Calculations on Nd8TaO4(AsO4)7 (space group P1) with DFT-r2SCAN (remark: 4f moments left out) yield a magnetic moment per atom of 0.00 Bohr magnetons per atom.
Calculations on Ge2Te6Zn3 (space group P3m1) with r²SCAN+rVV10 yield a magnetic moment per atom of 0.00 Bohr magnetons per atom.